Ir1 Ni2 Pt1 Ti2 Zn2 [P-4m2]
functional: PET-OMat-S (machine-learned potential)
remark: without LO-TO splitting
highest Γ-point phonon frequency: 278 cm-1

Ba2 O2 S2 Si1 [P21/m]
functional: MACE-MPA-0 (machine-learned potential)
remark: without LO-TO splitting
highest Γ-point phonon frequency: 880 cm-1

Al7 As1 P2 Sb4 [R3m]
functional: PET-OMAD-S (machine-learned potential)
lowest q = 0 optical phonon frequency ν_opt (minus sign if imaginary): 31.47 cm-1

NaAgTa2N4 [C2], C2 order
functional: GW (G0W0@r²SCAN)
theoretical energy band gap: 2.6 eV